First-principles data

## wurtzite GaN [P63mc], As on N's site next to F on N's site, net spin 1 μB at charge +1 and 0 μB at charge 0
HSE results
remark: one charge is never the lowest (negative U); such values missed their lab check
E(q = +1, R$_{eq}$ of q = 0) − E(q = +1, R$_{eq}$ of q = +1): 0.96 eV
dimensionless Huang–Rhys coupling constant S for the defect relaxing in charge state +1 from its charge 0 geometry: 35
energy of the effective phonon mode at charge +1, 1D configuration coordinate for the +1/0 transition: 24 meV
E(q = 0, R$_{eq}$ of q = +1) − E(q = 0, R$_{eq}$ of q = 0): 1.04 eV
dimensionless Huang–Rhys coupling constant S for the defect relaxing in charge state 0 from its charge +1 geometry: 30
energy of the effective phonon mode at charge 0, 1D configuration coordinate for the +1/0 transition: 32 meV